A (110) slab of FeHfScMg (P4mm) (8.6 Å film) was studied in hybrid DFT (HSE06), where its electronic density of states near the Fermi level (within about 0.2 eV) equals 0.446 states/eV per atom.
AgCuCl8 (C2) was studied in SOGGA11 (remark: doubtful: it includes the strain energy of another functional's geometry), where its formation enthalpy equals -0.03 eV/atom.
A Ti_Ru^{0} center in Pt5RuTi2 (Pbam) (32-atom cell) was studied in DFT (PBEsol), where its electronic density of states near the Fermi level (within about 0.4 eV) equals 0.565 states/eV per atom.
Within r2SCAN+rVV10, α-MoB2 is found to have an electronic density of states near the Fermi level (within about 0.2 eV) of 0.478 states/eV per atom and an average Fermi velocity of 6.663 10⁵ m/s.
ordered Cs0.25Rb0.75SrSb (I4mm) was studied in hybrid DFT (HSE06), where its computed bandgap energy equals 1.74 eV.
An Al_Ge center (4-fold site) in GaCo4Y2Ge3 (C222) (1 in 9) was studied in DFT (PBEsol), where its electronic density of states near the Fermi level (within about 0.4 eV) equals 0.780 states/eV per atom.
Within DFT (PBEsol), L12 Ir3Ti (Pm-3m) is found to have an electronic density of states near the Fermi level (within about 0.4 eV) of 0.723 states/eV per atom.
Within hybrid DFT (HSE06), a Sn_Al center in ordered Sc0.5Ga0.25Al0.25N (P2/m) (1 in 4) is found to have a substitution energy E_sub of 4.77 eV.
The (001) surface of EuIrSn2 (Cmcm) (3.7 Å film) was studied in DFT (r2SCAN), where its E_surf equals 1.04 J m⁻².
A Zn_Ga center in GaPt6Y (P4/mmm) (1 in 4) was studied in PET-OMAD-S (machine-learned potential), where its substitution energy E_sub equals 0.53 eV.
A (100) slab of Sn2NiCu2Au (C2/m) (19.5 Å film) was studied in hybrid DFT (HSE06) (remark: doubtful: it includes the strain energy of another functional's geometry), where its E_surf equals 0.91 J m⁻².
Within hybrid DFT (HSE06), a (10-10) slab of Al3Zn2NiY3 (P-62m) (6.0 Å film) (remark: doubtful: it includes the strain energy of another functional's geometry) is found to have an E_surf of 1.37 J m⁻².
Within hybrid DFT (HSE06), ordered TiNi6Al0.5Ga0.5 (I4/mmm) is found to have a computed bandgap energy of 0.00 eV.
Co6Ti5Sc (Immm) was studied in DFT (PBEsol) (remark: without LO-TO splitting), where its highest optical phonon frequency at Γ equals 320 1/cm.
A Sn_Ga center (next to 1 N) in AlGa7N5As3 (P3m1) (1 in 14) was studied in SOGGA (remark: doubtful: it includes the strain energy of another functional's geometry), where its substitution energy E_sub equals 1.90 eV.
Within MS0, Mg2Zn3STe4 (R3m) (remark: doubtful: it includes the strain energy of another functional's geometry) is found to have a formation enthalpy of -0.75 eV/atom.
Within DFT (r2SCAN), Al2TeSSe (Cc) is found to have a volumetric mass density of 3.380 g/cm^3, an avg. NN distance r_NN of 2.372 angstrom, a lattice parameter a of 10.44 angstrom, a b of 9.763 angstrom, a lattice parameter c of 7.255 angstrom and a β angle of the conventional unit cell of 129.0 deg.
Within DFT (PBEsol), As substituting for Se in Zn7S4Se3 (R3) (1 in 6) is found to have a substitution energy E_sub of 2.23 eV.
V5W3Sn (Imm2) was studied in DFT (r2SCAN), where its mean interatomic distance between tungsten and its 2 nearest neighbouring atoms equals 2.535 angstrom.
B2 FeSi was studied in rMS-RPBEl, where its atomic volume equals 10.3 A^3/atom.
A neutral As-on-Al antisite (site 2 of 4) in In2Al2AsSb3 (Cm) (48-atom cell, from the pure elements) was studied in r2SCAN+rVV10, where its energy of formation equals 1.73 eV.
Within HISS, a (100) slab of Ni3PtFe3Mn (Imm2) (8.9 Å film) is found to have a magnetization M of 2.12 Bohr magnetons per atom.
Within HSE06+D3, ReSeTe (P-1) is found to have an atomic volume of 23.2 A^3/atom.
V substituting for Sn in Cd2SnO4 (Pbam) (1 in 4) was studied in DFT (PBEsol), where its substitution energy E_sub equals -1.37 eV.
Cr3Nb2C2 (C2/m) was studied in DFT (PBEsol), where its formation enthalpy equals -0.26 eV/atom.
Within GAM, Pb2Ru (P4/mmm) is found to have an atomic volume of 26.2 A^3/atom.
Within DFT (r2SCAN), Os substituting for Fe in FeAl3Si2 (Pbcn) (1 in 4) is found to have an electronic density of states near the Fermi level (within about 0.4 eV) of 0.241 states/eV per atom.
Within r2SCAN+SOC, an Ar_i^{0} center in Au2RhY (P4/mmm) (32-atom cell, from the pure elements) (remark: doubtful: it includes the strain energy of another functional's geometry) is found to have an energy of formation of 6.36 eV.
Within DFT (PBEsol), a (100) slab of AlRh2Ti (I4/mmm) (4.1 Å film) is found to have an electronic density of states near the Fermi level (within about 0.2 eV) of 0.834 states/eV per atom.
Within hybrid DFT (HSE06), a V_Si^{0} center (site 2 of 6) in SnSi6 (C2/m) (42-atom cell) (remark: doubtful) is found to have a total magnetic moment per cell of 0.251 μB and a largest atomic spin magnetic moment of 0.071 μB.
Within PBEsol+D3, ordered Cd0.25Zn0.375Hg0.375S0.25Te0.75 (C2) (remark: doubtful: it includes the strain energy of another functional's geometry) is found to have a formation enthalpy of -0.25 eV/atom.
The (100) surface of In5AsSb4 (I-4) (10.2 Å film) was studied in MACE-MPA-0+D3(BJ) (machine-learned potential) (remark: doubtful: the cells may differ in a second way, such as a distortion that only some of them made, so their differences needn't come from the stated change), where its E_surf equals 0.64 J m⁻².